First-principles data

zinc-blende indium monoarsenide (space group F-43m, cubic), -2% strain applied along the [001] axis by GFN1-xTB (tight binding) -> strain energy per atom 0.796 meV/atom, uniaxial tensile stress (negative in compression) -0.442 GPa